Simulation summary

Crystal & Symmetry & Theory & Remark & Result \\
\hline
orthorhombic ZnCr4SiB4 & Cmmm & r2SCAN & - & mass density 6.31 g/cc; energy relative to competing phases 92 meV per atom; E_coh per atom 4.74 eV per atom; density of states at the Fermi level 0.38 per eV per atom \\
monoclinic TcNbO4 & C2/m & r2SCAN & - & magnetic moment per atom 0.00 Bohr magnetons per atom \\
BaMn2O4 & Ama2 & r²SCAN+U+rVV10 & - & computed minimum direct band gap 1.96 eV \\
Na3NiF6 & P-1 & r²SCAN+U & - & magnetic moment per atom 0.10 Bohr magnetons per atom \\
hexagonal Pb2Zr & P6_222 & r2SCAN & - & cell volume per atom 25.0 Å^3/atom \\
KCoPdF6 & P1 & r²SCAN+U & - & largest atomic magnetic moment 2.54 μB; net magnetization 0.00 T \\
orthorhombic MgBa2As2 & Ibam & PBE & - & computed E_gap 0.72 eV \\
monoclinic Mn2Li4P3 & C2 & r2SCAN & - & ΔEf -0.72 eV per atom \\
tetragonal LaLiO2 & I4_1/amd & HSE06 & - & computed E_gap 4.30 eV \\
monoclinic MnSeI & C2/m & r²SCAN+rVV10 & the magnetic order is undecided & largest atomic magnetic moment 3.92 μB; net magnetization 0.57 T; absolute value of the spin polarization at EF 100 %; energy change from FM to the most stable non-FM ordering 3 meV per magnetic atom \\
hexagonal CuK5Sb2 & P6_3/mmc & r2SCAN & - & mass density 2.69 g/cc; energy relative to competing phases 6 meV per atom; E_coh per atom 2.14 eV per atom \\
orthorhombic AcSiO2N & Cmc2_1 & r2SCAN & - & ΔEf -2.77 eV per atom \\